Calculated properties

amorphous SiO2 with 4.1 OH per nm², band of the symmetric C-H stretch of CH2 bonded to C and N (2 modes per cell) at the reacting site before the step O-H* + (O)2Hf(NEtMe)2* → (O)3Hf(NEtMe)* + HNEtMe (earlier: Hf(NEtMe)4 binds at O-H and loses NEtMe as HNEtMe, then the grafted group loses NEtMe as HNEtMe to another O-H), 1.5 nm² cell
functional: r2SCAN+rVV10
remark: such values missed their lab check in r2SCAN+rVV10; one small patch, and a learned potential made the glass
lowest harmonic frequency in the band: 2940 cm⁻¹
highest harmonic frequency in the band: 2973 cm⁻¹
band position in the harmonic approximation with the electric vector perpendicular to the surface: 2951 cm⁻¹
harmonic vibrational wavenumber for polarisation in the surface plane: 2960 cm⁻¹